Calculated properties

1. thermal ALD cycle RhCp(CO)2/purge/N$_{2}$H$_{4}$/purge for Rh growth on Rh(211), doses: 10 Pa for 2 s then 100 Pa for 10 s, with 5 s purges: a mean-field microkinetic model on r²SCAN+rVV10//rev-vdW-DF2 (worse than guessing on published processes) (remark: this model missed its lab check; every site acts as a step edge in the model; the precursor already loosens a ligand as it lands; the model has no sink for the precursor's carbon, so any that stays limits growth; the slab's lower magnetic state isn't used; no growth of Rh, with solid C favoured; that may be false, as this functional puts deposition too far uphill) net growth per cycle of rhodium at a deposition temperature of 100 °C 0.0087 atoms/nm²